Simulation summary

According to r2SCAN meta-GGA, Cu3 H2 Sn3 Zr3 in P6̄2m, hexagonal has an incompressibility of 122 GPa.
When Na2O (Fm-3m) is measured, the density is 2.39 g/cm³ (fluorite, X-ray). According to r2SCAN0, antifluorite sodium monoxide has a calculated lowest direct bandgap of 4.65 eV, a theoretical density of 2.54 g/cm³ and an energy above the convex hull of competing phases of -388 meV/atom.
According to r2SCAN, from the optical spectrum, In2 Pd5 in Ibam, orthorhombic has a plasma frequency ωp of the free electrons of 5.37 eV.
According to PBE0, As1 In1 O3 in Pnma, orthorhombic has a static k value of 13.5.
At the r2SCAN meta-GGA level, Zr3NbO in Pm-3m shows a formation energy per atom of -1.12 eV atom⁻¹.
At the HSE06 hybrid DFT level, Hf2 In1 N1 in P6₃/mmc, hexagonal shows a net spin moment of 0.00 μB/atom.
According to r2SCAN meta-GGA, chalcopyrite silver aluminum ditelluride has a theoretical density of 5.27 g/cm³, an energy above the convex hull of competing phases of -46 meV/atom and an atomization energy per atom of 3.19 eV atom⁻¹.
At the r2SCANh level, orthorhombic praseodymium orthogallate shows an average volume per atom of 11.6 Å³ per atom.